Simulation summary

| compound | space group | method | result |
|---|---|---|---|
| In3Te4 | R-3m, #166 | HSE06+D3(BJ) | cell volume per atom 29.0 Å3/atom |
| CdSr2O3 | I4/mmm, #139 | rSCAN | theoretical VBM–CBM gap 1.85 eV |